DFT results

compound & space group & case & theory & result & expt. \\
\hline
Be2CdHgTe4 & #82 & - & DFT-r2SCAN & volume 28 A^3/atom & - \\
GdPb14NaTe24 & #1 & - & r²SCANh & volume 35 A^3/atom & - \\
TcHfY6Si8O28 & #1 & - & DFT-r2SCAN & crystallographic density Dx 4.38 g/cm3; ΔE vs. competing phases 84 meV/atom; E_coh 6.78 eV per atom & - \\
MnMgCu9RbSb4S13 & #5 & - & DFT-HSE06 & volume 21 A^3/atom & - \\
Ru3SrNaAs3 & #129 & - & r²SCAN+rVV10 & bulk modulus B0 80 GPa & - \\
PtAsP & P213 & - & DFT-r2SCAN & total magnetic moment per atom 0.0 μ_B/atom & - \\
Hf3Si4Se & #119 & - & DFT-r2SCAN & total magnetic moment per atom 0.0 μ_B/atom & - \\
BeRuTi2 & #123 & - & DFT-r2SCAN & G-modulus 103 GPa; modulus of elasticity in tension 258 GPa & - \\
In2O3 & Pnma & - & DFT-HSE06 & calculated band gap 1.7 eV & In2O3 (Ia-3): band gap 2.72 eV (single crystal, indirect, optical absorption) \\
Ag2Mg29GeO32 & Cmmm & face: (1 1 0) & DFT-r2SCAN & overpotential for the oxygen evolution reaction (OER) 1.01 V; ΔG_O* − ΔG_OH* 2.24 eV; free energy of adsorption ΔG_ads of OH 1.02 eV & - \\
CuCrO4 & C2/c & - & r²SCAN+U+rVV10 & calculated band gap 1.5 eV & - \\
LiCu3AlSbO6 & C2 & (100) surface & DFT-r2SCAN & ionisation energy 4.9 eV & - \\